Within r²SCAN, the (10-12) surface of HgHf2Zr2N3 in P63/mmc is found to have an E_surf of 1.91 J m⁻². Within r²SCAN, the (021) surface of Sr32PbGe7N32 in C2 (remark: may be polar) is found to have an E_surf of 0.73 J m⁻². The (110) surface of Co2BeAl in Fm-3m (ISPIN = 1) was studied in GGA-PBEsol, where its E_surf equals 2.77 J m⁻². The (11-20) surface of Cs2Sc4O7 in P-31m was studied in r2SCAN+rVV10, where its E_surf equals 0.86 J m⁻². Within r2SCAN+rVV10, the (112) surface of TlInCl2 in P4mm is found to have an E_surf of 0.30 J m⁻². The (11-20) surface of TiNbMo in P3m1 was studied in GGA-PBEsol, where its E_surf equals 2.42 J m⁻². The (001) surface of Dion–Jacobson rubidium lanthanum tantalate was studied in r²SCAN, where its E_surf equals 0.27 J m⁻². Within r²SCAN, the (0001) surface of Ni2ZnSn2 in P-3m1 (ISPIN = 1) is found to have an E_surf of 0.79 J m⁻².